crystal, symmetry, method, formation energy [eV/atom]
ScTiNi2Si2, Pmn2_1, r²SCAN, -0.84
ScPt4Al, I4/mmm, r²SCAN, -1.09
SrHgPb, P6_3/mmc, r²SCAN, -0.54
InCrSe3, P-3m1, r2SCAN+rVV10, -0.69
TiTaN, P31m, r²SCAN, -1.27
Fe2Ga, P6_3/mmc, GGA-PBE, -0.05
RbBiMgNiO6, P312, r2SCAN+rVV10, -1.52
TlBSe3, Cc, HSEsol, -0.28